Calculated properties

crystal  symmetry  functional  remark  ΔH<sub>mix</sub> relative to Cu<sub>8</sub>In (I4/mmm) and Au<sub>8</sub>In (I4/mmm) [meV per atom]
orthorhombic intermetallic Cu<sub>2</sub>Au<sub>6</sub>In  Immm  SOGGA  doubtful: the cell and its end members may not have kept one structure  -18.65
orthorhombic intermetallic Cu<sub>5</sub>Au<sub>3</sub>In  Imm2  DFT-LDA  doubtful: it includes the strain energy of another functional's geometry  -13.75